First-principles data

Calculations on the Si(Ge) defect in trigonal Ge₂Rh₃ (space group P3̄m1) (1 in 12) with DFT (PBEsol) yield a substitution energy E_sub of -0.81 eV.
Calculations on the Li(Mg) defect in cubic Ba₃MgO (space group Pm3̄m) (1 in 8) with DFT-LDA (remark: doubtful: it includes the strain energy of another functional's geometry) yield a substitution energy E_sub of 0.29 eV.
With MACE-MPA-0+D3(BJ) (machine-learned potential), we obtain for the Sn(P) defect (site 2 of 3) in orthorhombic Al₂As₃In₄P₃ (space group Pmm2) (1 in 6) a substitution energy E_sub of 1.40 eV.
With HSE06 hybrid DFT, we obtain for the Lu(Sc) defect (next to 4 As and 2 Se) in orthorhombic As₂Sc₅Se₂ (space group Cmce) (1 in 20) a substitution energy E_sub of 0.49 eV.